AgGa$_2$AsS$_2$ (I$\bar{4}$m2, #119)
functional: PET-MAD-S 1.6 (machine-learned potential)
largest normal-mode wavenumber at the simulation cell's Brillouin-zone center: 332.8 1/cm

CdCP$_2$ (P2$_1$/c, #14), cell parameters taken from HgCP$_2$
functional: r²SCAN+rVV10
largest normal-mode wavenumber at the simulation cell's Brillouin-zone center: 1322 1/cm

KSePS (Cc, #9), cell parameters taken from KSeAsS
functional: PBE0
largest normal-mode wavenumber at the simulation cell's Brillouin-zone center: 556.5 1/cm

MgCd$_2$Se$_3$ (Cmc2$_1$, #36)
functional: DFT (r2SCAN)
largest normal-mode wavenumber at the simulation cell's Brillouin-zone center: 280.1 1/cm
energy of mixing ΔE$_{mix}$ (reference states: CdSe and MgSe, both in space group P63mc): 1.409 meV atom⁻¹

YBiV$_2$O$_8$ (I$\bar{4}$m2, #119)
functional: DFT (PBEsol)
largest normal-mode wavenumber at the simulation cell's Brillouin-zone center: 878.2 1/cm
energy of mixing ΔE$_{mix}$ (reference states: YVO$_4$ and BiVO$_4$, both in space group I41/amd): 5.321 meV atom⁻¹

MgCdSe$_2$ (P1, #1)
functional: DFT (PBEsol)
largest normal-mode wavenumber at the simulation cell's Brillouin-zone center: 300.7 1/cm

TaNb$_3$B$_2$C$_2$ (Cm, #8)
functional: PET-OMat-S (machine-learned potential)
largest normal-mode wavenumber at the simulation cell's Brillouin-zone center: 616.3 1/cm

Ba$_3$Br$_2$Cl$_4$ (Amm2, #38)
functional: MACE-MPA-0+D3(BJ) (machine-learned potential)
largest normal-mode wavenumber at the simulation cell's Brillouin-zone center: 202.3 1/cm
energy of mixing ΔE$_{mix}$ (reference states: BaBr$_2$ and BaCl$_2$, both in space group P$\bar{6}$2m): 32.97 meV atom⁻¹